Crystal & Space group & Theory & Remark & Result \\
\hline
Ba$_2$BiGaO$_6$ & #225 & r2SCAN & - & mean Bader charge (Ba) 1.59 e; mean Bader charge (Bi) 2.57 e; mean Bader charge (Ga) 2.02 e; mean Bader charge (O) -1.29 e \\
Tb$_2$Mn$_{12}$P$_7$ & #174 & r2SCAN & 4f levels left out & calculated band gap 0.0 eV \\